First-principles data

Q: What does HSE06 give for AgCuCdSiSe₄ [#82] (+3.6% strain along [110], no Poisson relaxation)?
A: The mean nearest-neighbour (NN) spacing is 2.425 Å, the shortest Cu–X distance (X in the first shell) is 2.475 Å and the longest Cu bond length in the first coordination shell is 2.477 Å.

Task: estimate the r²SCAN result for Mg₄GeSe₅ [#87] (+1.5% biaxial strain in (001), no Poisson relaxation).
Answer: mean nearest-neighbour (NN) spacing 2.754 Å, shortest Se–X distance (X in the first shell) 2.754 Å and longest Se bond length in the first coordination shell 2.847 Å

Q: What does HSE06 give for BaNiO₂ [#63] (+2.4% shear, axes [001] and [010])?
A: The mean nearest-neighbour (NN) spacing is 2.075 Å, the shortest Ni–X distance (X in the first shell) is 1.874 Å and the longest Ni bond length in the first coordination shell is 1.874 Å.

Q: What does r²SCAN give for Al3BN3P [P3m1] (on the lattice of Ga3BN3P)?
A: The mean nearest-neighbour (NN) spacing is 1.864 Å and the average distance from the Al site to the atoms in its nearest-neighbour shell is 1.934 Å.

Task: estimate the r²SCAN result for Sc₂AsSe [#166] (cell parameters taken from Sc₂AsS).
Answer: mean nearest-neighbour (NN) spacing 2.655 Å and average nearest-neighbor distance at the 6-coordinate Se site 2.716 Å

Q: What does r²SCAN give for Sn₅S₄Se [#166] (cell parameters taken from Pb₅S₄Se)?
A: The mean nearest-neighbour (NN) spacing is 3.000 Å and the average nearest-neighbor distance at the 6-coordinate Sn site is 3.007 Å.

Task: estimate the r²SCAN result for ZnGeAs2 [I-42d] (on the lattice of ZnGeP2).
Answer: mean nearest-neighbour (NN) spacing 2.343 Å and average nearest-neighbor distance at the 4-coordinate As site 2.346 Å

Task: estimate the r²SCAN result for Sc₂Co₃Ga [#166] (+1% strain along [11̄00], no Poisson relaxation).
Answer: mean nearest-neighbour (NN) spacing 2.534 Å, shortest Ga–X distance (X in the first shell) 2.402 Å and longest Ga bond length in the first coordination shell 2.408 Å

Q: What does GGA-PBEsol give for RuSi [#62] (cell parameters taken from PtSi)?
A: The mean nearest-neighbour (NN) spacing is 2.462 Å and the average nearest-neighbor distance at the 10-coordinate Ru site is 2.667 Å.

Task: estimate the GGA-PBEsol result for AuPd2Sn [P3m1] (on the lattice of AuAg2Sn).
Answer: mean nearest-neighbour (NN) spacing 2.826 Å and average nearest-neighbor distance at the 12-coordinate Pd site 2.932 Å

Q: What does GGA-PBEsol give for hcp Co [P63/mmc] (+3% shear strain between [1-100] and [0001])?
A: The mean nearest-neighbour (NN) spacing is 2.406 Å, the shortest Co–X distance (X in the first shell) is 2.406 Å and the longest Co bond length in the first coordination shell is 2.476 Å.

Task: estimate the r²SCAN result for MgZnO₂ [#141] (cell parameters taken from MgNiO₂).
Answer: mean nearest-neighbour (NN) spacing 2.069 Å and average nearest-neighbor distance at the 6-coordinate Zn site 2.106 Å